Simulation summary

La3Au4Ga7 [C2/m] by r²SCAN -> real part of the dielectric function at 633 nm -9.9, imaginary permittivity ε″ at 633 nm 20
tetragonal Ba2UO2N2 [I4/mmm] by r²SCAN -> distance to the convex hull 0.0 meV/atom, atomization energy per atom 5.88 eV atom⁻¹, density ρ 7.52 g/cm^3, DFT+SOC formation energy -2.370 eV atom⁻¹
monoclinic HfTi2Ni2Pd2As4 [Pm] by r²SCAN -> electric field gradient V_zz at Hf -8.60 ×10²¹ V/m², η of the EFG at Hf 0.18, modulus of the hafnium nuclear quadrupole coupling e²Qq/h 700 MHz, highest nuclear quadrupole resonance frequency of hafnium 150 MHz
rhombohedral Fe6Si [R-3m] by r²SCAN -> real part of the dielectric function at 633 nm -3.1, imaginary permittivity ε″ at 633 nm 19
triclinic BaAuF6 [P-1] by r²SCAN -> CBM effective mass 26.00 m_0
K2TlAcO4 [P2/m] by r²SCAN shifted to the HSE06 gap -> theoretical optical absorption onset relative to E_g 0.53 eV, photon energy at which the direct absorption coefficient reaches 10 μm⁻¹ 3.53 eV, 589 nm absorption coefficient due to k-conserving transitions 0.00 per μm, η_max of an ideal 0.5 μm thick solar cell (direct transitions only) 9.7 %
trigonal TlCeNiF6 [P-31c] by r²SCAN+U -> V/N 19 A^3/atom
Sc4Zn3Sn [R-3m] by r²SCAN -> electric field gradient V_zz at Sn 1.16 ×10²¹ V/m², η of the EFG at Sn 0.00